| formula | space group | functional | remark | result |
|---|---|---|---|---|
| Ti5Ir4Al | P4/mmm | MACE-MPA-0 (machine-learned potential) | doubtful: the cell is unstable against strain in DFT | elastic modulus C11 130.3 GPa; elastic modulus C12 218.0 GPa; elastic modulus C13 150.6 GPa; elastic modulus C33 256.9 GPa; elastic modulus C44 67.82 GPa |
| LuO₄Ta | #88 | SevenNet-0+D3(BJ) (machine-learned potential) | doubtful: the cell is unstable against strain in DFT | elastic modulus C11 276.2 GPa; elastic modulus C12 137.1 GPa; elastic modulus C13 73.39 GPa; elastic modulus C33 237.3 GPa; elastic modulus C44 29.53 GPa |
| CuPtWZn | #216 | PET-OMAD-S (machine-learned potential) | doubtful: the cell is unstable against strain in DFT | elastic modulus C11 204.2 GPa; elastic modulus C12 220.7 GPa; elastic modulus C44 86.44 GPa |
| BaAg2Te2 | P-3m1 | DFT (PBEsol) | doubtful: the cell is unstable against strain in DFT | elastic modulus C11 72.82 GPa; elastic modulus C12 35.74 GPa; elastic modulus C13 31.19 GPa; elastic modulus C33 68.12 GPa; elastic modulus C44 -25.67 GPa |
| LiN3 | R-3m | DFT (PBEsol) | doubtful: the cell is unstable against strain in DFT | elastic modulus C11 56.82 GPa; elastic modulus C12 19.19 GPa; elastic modulus C13 17.28 GPa; elastic modulus C33 163.7 GPa; elastic modulus C44 -15.20 GPa |
| CsKNb₂O₆ | #160 | DFT (PBEsol) | doubtful: the cell is unstable against strain in DFT | elastic modulus C11 187.7 GPa; elastic modulus C12 64.82 GPa; elastic modulus C13 33.42 GPa; elastic modulus C33 192.2 GPa; elastic modulus C44 19.42 GPa |
| Ir₂ScZr | #225 | DFT (PBEsol) | doubtful: the cell is unstable against strain in DFT | elastic modulus C11 147.8 GPa; elastic modulus C12 216.0 GPa; elastic modulus C44 77.01 GPa |
| Ag4OSe | P4mm | DFT (PBEsol) | - | elastic modulus C11 86.92 GPa; elastic modulus C12 30.82 GPa; elastic modulus C13 19.89 GPa; elastic modulus C33 28.45 GPa; elastic modulus C44 -0.23 GPa |
| CaZn3O4 | R3m | PET-MAD-S 1.6 (machine-learned potential) | doubtful: the cell is unstable against strain in DFT | elastic modulus C11 156.8 GPa; elastic modulus C12 121.1 GPa; elastic modulus C13 80.94 GPa; elastic modulus C33 213.7 GPa; elastic modulus C44 -66.93 GPa |
| AgCu₂Pt | #225 | MACE-MPA-0 (machine-learned potential) | - | elastic modulus C11 137.6 GPa; elastic modulus C12 137.7 GPa; elastic modulus C44 86.90 GPa |
| CORu₂ | #160 | PET-OMAD-S (machine-learned potential) | doubtful: the cell is unstable against strain in DFT | elastic modulus C11 341.4 GPa; elastic modulus C12 255.7 GPa; elastic modulus C13 184.1 GPa; elastic modulus C33 266.7 GPa; elastic modulus C44 -46.98 GPa |
| Be₂Bi₂LiNa | #164 | DFT (PBEsol) | doubtful: the cell is unstable against strain in DFT | elastic modulus C11 100.6 GPa; elastic modulus C12 23.29 GPa; elastic modulus C13 11.70 GPa; elastic modulus C33 41.87 GPa; elastic modulus C44 -2.88 GPa |
| BiCsI₆Pb | #149 | PET-MAD-S 1.6 (machine-learned potential) | - | elastic modulus C11 14.43 GPa; elastic modulus C12 10.53 GPa; elastic modulus C13 7.42 GPa; elastic modulus C33 3.60 GPa; elastic modulus C44 3.78 GPa |
| B₂Mo₂Zr | #139 | SevenNet-0 (machine-learned potential) | doubtful: the cell is unstable against strain in DFT | elastic modulus C11 248.5 GPa; elastic modulus C12 259.1 GPa; elastic modulus C13 172.4 GPa; elastic modulus C33 383.0 GPa; elastic modulus C44 66.91 GPa |
| Al₂F₄V | #139 | DFT (PBEsol) | - | elastic modulus C11 151.5 GPa; elastic modulus C12 44.50 GPa; elastic modulus C13 18.07 GPa; elastic modulus C33 141.3 GPa; elastic modulus C44 18.20 GPa; maximum local spin moment 1.790 Bohr magnetons |
| Cd₂InN | #194 | PET-MAD-S 1.6 (machine-learned potential) | - | elastic modulus C11 109.4 GPa; elastic modulus C12 57.00 GPa; elastic modulus C13 45.87 GPa; elastic modulus C33 95.73 GPa; elastic modulus C44 -5.63 GPa |